compound	space group	method	result
AgCdInS3	Cm	r2SCAN+rVV10	44 component of the elastic stiffness tensor in Voigt notation 17.7 GPa; 55 component of the elastic stiffness tensor in Voigt notation 15.2 GPa; 66 component of the elastic stiffness tensor in Voigt notation 9.3 GPa; 15 component of the elastic stiffness tensor in Voigt notation -2.3 GPa; 25 component of the elastic stiffness tensor in Voigt notation -5.4 GPa; 35 component of the elastic stiffness tensor in Voigt notation 7.0 GPa
lanthanum manganese iron silicide (La<sub>2</sub>Mn<sub>3</sub>FeSi<sub>4</sub>)	P-4m2	r²SCAN	11 component of the elastic stiffness tensor in Voigt notation 179 GPa; 12 component of the elastic stiffness tensor in Voigt notation 33.0 GPa; 13 component of the elastic stiffness tensor in Voigt notation 59.1 GPa; 33 component of the elastic stiffness tensor in Voigt notation 165 GPa; 44 component of the elastic stiffness tensor in Voigt notation 87.9 GPa; 66 component of the elastic stiffness tensor in Voigt notation 75.6 GPa
cadmium metaarsenate	P-31m	r²SCAN	11 component of the elastic stiffness tensor in Voigt notation 349 GPa; 12 component of the elastic stiffness tensor in Voigt notation 149 GPa; 13 component of the elastic stiffness tensor in Voigt notation 76.6 GPa; 33 component of the elastic stiffness tensor in Voigt notation 178 GPa; 44 component of the elastic stiffness tensor in Voigt notation 44.6 GPa; 15 component of the elastic stiffness tensor in Voigt notation 11.2 GPa
Sc<sub>3</sub>Pd<sub>2</sub>PtGa<sub>3</sub> intermetallic	P-62m	r²SCAN	11 component of the elastic stiffness tensor in Voigt notation 199 GPa; 12 component of the elastic stiffness tensor in Voigt notation 95.6 GPa; 13 component of the elastic stiffness tensor in Voigt notation 107 GPa; 33 component of the elastic stiffness tensor in Voigt notation 125 GPa; 44 component of the elastic stiffness tensor in Voigt notation 42.6 GPa
platinum boride (Pt<sub>3</sub>B)	P222<sub>1</sub>	r²SCAN	11 component of the elastic stiffness tensor in Voigt notation 333 GPa; 12 component of the elastic stiffness tensor in Voigt notation 176 GPa; 13 component of the elastic stiffness tensor in Voigt notation 263 GPa; 22 component of the elastic stiffness tensor in Voigt notation 344 GPa; 23 component of the elastic stiffness tensor in Voigt notation 176 GPa; 33 component of the elastic stiffness tensor in Voigt notation 342 GPa
lanthanum bismuth antimonide (La<sub>4</sub>BiSb<sub>3</sub>)	I4/mmm	r2SCAN+rVV10	11 component of the elastic stiffness tensor in Voigt notation 138 GPa; 12 component of the elastic stiffness tensor in Voigt notation 15.4 GPa; 13 component of the elastic stiffness tensor in Voigt notation 15.5 GPa; 33 component of the elastic stiffness tensor in Voigt notation 138 GPa; 44 component of the elastic stiffness tensor in Voigt notation 21.1 GPa; 66 component of the elastic stiffness tensor in Voigt notation 21.1 GPa
Hf3ZrPt4	Pm	r²SCAN	46 component of the elastic stiffness tensor in Voigt notation 1.8 GPa
C<sub>2</sub>Ca<sub>5</sub>Se	Cm	r²SCAN	46 component of the elastic stiffness tensor in Voigt notation -0.8 GPa
Nb<sub>8</sub>Ir intermetallic	Fmmm	r²SCAN	11 component of the elastic stiffness tensor in Voigt notation 265 GPa; 12 component of the elastic stiffness tensor in Voigt notation 140 GPa; 13 component of the elastic stiffness tensor in Voigt notation 187 GPa; 22 component of the elastic stiffness tensor in Voigt notation 303 GPa; 23 component of the elastic stiffness tensor in Voigt notation 145 GPa; 33 component of the elastic stiffness tensor in Voigt notation 277 GPa
ordered BeGe<sub>0.5</sub>Si<sub>0.5</sub>As<sub>2</sub>	I-4	r²SCAN	16 component of the elastic stiffness tensor in Voigt notation 0.3 GPa
perovskite manganese metastannate	Pnma	r2SCAN+U	11 component of the elastic stiffness tensor in Voigt notation 337 GPa; 12 component of the elastic stiffness tensor in Voigt notation 120 GPa; 13 component of the elastic stiffness tensor in Voigt notation 136 GPa; 22 component of the elastic stiffness tensor in Voigt notation 288 GPa; 23 component of the elastic stiffness tensor in Voigt notation 113 GPa; 33 component of the elastic stiffness tensor in Voigt notation 284 GPa
Tm<sub>2</sub>Co<sub>2</sub>Al intermetallic	Immm	r²SCAN	44 component of the elastic stiffness tensor in Voigt notation 26.7 GPa; 55 component of the elastic stiffness tensor in Voigt notation 44.8 GPa; 66 component of the elastic stiffness tensor in Voigt notation 41.6 GPa